MnCo3 (001) (Immm, No. 71) / r2SCAN meta-GGA / surface energy σ 2.45 J m⁻²
Fe2Se3 (P-3m1, No. 164) / HSE06 hybrid DFT / theoretical E_gap 0.00 eV
CuInSn2SiN4 (P21/c, No. 14) / r2SCAN+rVV10 / theoretical density 6.17 g/cm^3 / atomisation energy per atom 4.45 eV/atom
SrCrCoPdP3 (Pnnm) / r2SCAN meta-GGA / formation energy from the elements -0.62 eV/atom
HgReCl6 (2-1-14) (P-31c, No. 163) / r2SCAN+rVV10 / surface energy σ 0.25 J m⁻²
chalcopyrite BeSnN2 / the learned potential PET-MAD, at its own relaxed structure and not DFT's / volume V after geometry optimisation with a machine-learned force field 11.03 Å³ per atom / formation energy from a machine learning potential at its own optimized geometries -0.426 eV/atom / MLIP energy above competing phases (MLIP-relaxed structures) 86 meV per atom
CrMn2SiC (Cmcm, No. 63) / DFT (PBEsol) / site magnetic moment (max.) 0.83 Bohr magnetons / magnetic polarization J 0.00 T / magnitude of the spin polarisation P at the Fermi energy 0.00 % / min(E_non-FM) − EFM -40 meV per magnetic atom
GaZr2MoN5 (P1, No. 1) / r2SCAN meta-GGA / theoretical density 6.28 g/cm^3
CoBr2 (Pnma) / r2SCAN+rVV10 / theoretical density 5.13 g/cm^3 / decomposition energy (negative if stable) 25 meV per atom / atomisation energy per atom 3.23 eV/atom [measured: CoBr2 (P-3m1): density 4.9 g/cm³, cohesive energy 3.1 eV per atom]
tetragonal WSi2 / r2SCAN meta-GGA / theoretical density 9.90 g/cm^3 / decomposition energy (negative if stable) -101 meV per atom / atomisation energy per atom 6.08 eV/atom / electronic density of states at the Fermi level N(EF) 0.06 per eV per atom [measured: density 9.857 g/cm³ (tetragonal)]
VBrF2 (I41/amd, No. 141) / r2SCAN+U / theoretical E_gap 1.15 eV
LaSc2N3 (Imm2, No. 44) / r2SCAN meta-GGA / theoretical density 5.30 g/cm^3 / decomposition energy (negative if stable) 114 meV per atom / atomisation energy per atom 6.24 eV/atom
CuFeRu2O6 (C2/m, No. 12) / r2SCAN+U / site magnetic moment (max.) 3.73 Bohr magnetons / magnetic polarization J 0.00 T / magnitude of the spin polarisation P at the Fermi energy 0.00 % / min(E_non-FM) − EFM -43 meV per magnetic atom
CrTa18Nb4WS16 (Pm, No. 6), double counting: fixed, bands: pbesol, kelvin: 600 / PBEsol+DMFT at 600 K with a fixed double counting / smaller of the magnetic-ion shares of the valence and conduction band edge states in DMFT, taken as 0 when no gap exists or a wide band sets it 0.00 %
SrScF5 (C2/c, No. 15) / r2SCAN meta-GGA / formation energy from the elements -4.26 eV/atom
Cu2SiO3(SeO3) (P1, No. 1) / r2SCAN+rVV10 / magnetization M 0.00 Bohr magnetons per atom
Ta5B3 (I4/mcm, No. 140) / r2SCAN meta-GGA / formation energy from the elements -0.60 eV/atom
VNi9In2 (P4/mmm, No. 123) / r2SCAN meta-GGA / shear elastic modulus 70 GPa / Young's modulus E 185 GPa
V3NiSb5 (P21, No. 4) / r2SCAN+rVV10 / theoretical density 7.27 g/cm^3 / decomposition energy (negative if stable) 67 meV per atom / atomisation energy per atom 3.94 eV/atom / electronic density of states at the Fermi level N(EF) 0.36 per eV per atom
Cu4MgO3 (Pm, No. 6) / r2SCAN meta-GGA / volume per atom 10.6 Å³ per atom
Bi2NiO5 (P212121, No. 19) / r2SCAN+U+rVV10 / theoretical density 9.13 g/cm^3 / decomposition energy (negative if stable) -1 meV per atom
Hf2B (Cmcm, No. 63) / r2SCAN meta-GGA / theoretical density 12.60 g/cm^3 / decomposition energy (negative if stable) 63 meV per atom / atomisation energy per atom 6.78 eV/atom / electronic density of states at the Fermi level N(EF) 0.54 per eV per atom
Al2W3N6 (Cm, No. 8) / r2SCAN meta-GGA / B0 302 GPa
CaCd2Cl6 (Pnnm, No. 58) / r2SCAN meta-GGA / B0 32 GPa
Cs4Li2Cu5AlF24 (P2/m, No. 10) / r2SCAN+U (remark: the magnetic order is undecided) / magnetization M 0.00 Bohr magnetons per atom
MnV3O6 (P1) / r2SCAN+U / theoretical density 4.91 g/cm^3
BaLaMnF7 (Pna21) / r2SCAN+U / theoretical density 5.27 g/cm^3 / decomposition energy (negative if stable) 28 meV per atom
Hf8N5 (P-4m2, No. 115) / r2SCAN meta-GGA / theoretical density 13.42 g/cm^3 / decomposition energy (negative if stable) 76 meV per atom / atomisation energy per atom 7.23 eV/atom / electronic density of states at the Fermi level N(EF) 0.43 per eV per atom
Cs3BaSrAu4Bi (R3m, No. 160) / r2SCAN+rVV10 / B0 25 GPa
LaMg2AsS5 (P-1, No. 2) / r2SCAN+rVV10 / volume per atom 21.7 Å³ per atom
Sr6(O2)7 (C2/m, No. 12) / r2SCAN meta-GGA / volume per atom 14.4 Å³ per atom
Nb10C7 (C2/m, No. 12) / r2SCAN meta-GGA / magnetization M 0.00 Bohr magnetons per atom